| Compound | Space group | System | Theory | Remark | Result | experimental value |
|---|---|---|---|---|---|---|
| GaPt$_{5}$Zn$_{4}$ | P4/mmm, no. 123 | (110) surface plane, 8.0 Å film | PBEsol | - | surface energy 1.7 J/m^2 | - |
| pinchite (Cl$_{2}$Hg$_{5}$O$_{4}$) | - | S$_\text{O}$ defect, 1 in 16 | TM | - | computed largest gap near E$_{F}$ 0.492 eV; computed HOMO-LUMO gap 0.492 eV | - |
| C38-type manganese aluminum germanide | - | - | HSE06 | - | near-Fermi-level density of states (DOS, window half-width ≈ 0.4 eV) 0.320 states/eV per atom; near-E$_{F}$ spin polarization -32.55 %; largest atomic spin magnetic moment 3.329 Bohr magnetons | ordered moment 1.7 μB (Cu2Sb type, for Mn, M(I) site) |
| Ga4P3As | Cc | neutral Ga-on-P antisite (site 1 of 3), 32-atom cell | HSE06 | - | computed largest gap near E$_{F}$ 0.545 eV; computed HOMO-LUMO gap 0.000 eV | GaP0.75As0.25 (alloy, F-43m): band gap 2.12 eV (300 K, indirect, single-crystal epitaxial film, optical measurement) |
| Ag$_{2}$FrKTe$_{2}$ | P$\bar{3}$m1, no. 164 | Bi$_\text{Te}$ defect, 1 in 8 | r2SCAN | doubtful: the moment doesn't fit the electron count, so bands are partly filled on this k-mesh | net spin magnetization integrated over the cell 0.556 Bohr magnetons; largest atomic spin magnetic moment 0.122 Bohr magnetons | - |
| Co$_{2}$Ni$_{3}$ | R$\bar{3}$m, no. 166 | - | r2SCAN | - | mean atomic volume 11 Å^3/atom | - |
| InMgNi | Pnma, no. 62 | (010) surface plane, 6.4 Å film | r2SCAN | - | electron work function 4.0 eV | - |
| CNSn$_{2}$Zr$_{4}$ | P$\bar{3}$m1, no. 164 | V$_\text{Zr}^{0}$ defect (next to 3 N), 32-atom cell, from the pure elements | PBEsol | doubtful | E$_{f}$ 3.0 eV | - |
| Sc3Pd7 | C2/m | (100) surface, 14.1 Å film | HSE12s | - | computed band gap E$_{g}$ 0.0 eV | - |
| RuSb$_{2}$Y$_{6}$ | P$\bar{6}$2m, no. 189 | (10$\bar{1}$0) surface plane, 7.0 Å film | HSE06 | doubtful: it includes the strain energy of another functional's geometry | surface energy 0.9 J/m^2 | - |
| GeS$_{3}$Sn | P2$_{1}$/c, no. 14 | free-standing 2D crystal, 1 layer | rVV10 | - | orientationally averaged effective hole mass (harmonic average) 1.014 m0 | - |
| HfNb$_{3}$O$_{6}$ | R$\bar{3}$, no. 148 | - | r2SCAN | - | unit cell dimension a 8.152 angstrom; cell parameter along the c axis 14.55 angstrom | - |
| Rh$_{3}$ScY$_{2}$ | P4/mmm, no. 123 | Cd$_\text{Sc}$ defect, 1 in 4 | PBEsol | - | ΔE$_{sub}$ 1.4 eV | - |
| Al$_{4}$B$_{3}$GaN$_{8}$ | Cm, no. 8 | - | HSE06 | - | unit cell dimension a 10.71 angstrom; unit-cell parameter b 2.899 angstrom; cell parameter along the c axis 10.14 angstrom | - |
| Al$_{3}$Mg$_{2}$Sb$_{3}$Te$_{3}$Zn | Cm, no. 8 | - | PET-OMat-S+D3(BJ) (machine-learned potential) | - | bulk modulus B$_{0}$ 47 GPa | - |
| FeNbF6 | Fm-3m | - | r2SCAN | doubtful: the run may have ended in a false, metastable or unconverged electronic or spin state | near-Fermi-level density of states (DOS, window half-width ≈ 0.4 eV) 0.568 states/eV per atom; near-E$_{F}$ spin polarization -100 % | - |